Computed values

ring adsorbate cyclo[CH(SiI2)CHCHCHCH] on MoSi2(110), tetragonal, Mo/Si-terminated
functional: rev-vdW-DF2
remark: some starts fell apart, so it may be short-lived
nearest surface Mo distance from adsorbate I: 2.90 Å
nearest surface Mo distance from adsorbate Si: 2.48 Å
shortest adsorbate-surface Si-Si bond length: 2.85 Å
nearest surface Mo distance from adsorbate C: 2.34 Å
nearest surface Si distance from adsorbate C: 1.95 Å
largest I-Si bond length inside the adsorbate: 2.88 Å

HI adsorbed on Mo(110) already carrying 5.3 I adatoms per square nanometre, 1.12 nm² cell
functional: rev-vdW-DF2
nearest surface Mo distance from adsorbate I: 2.85 Å
internal I-H bond length of the adsorbate: 1.69 Å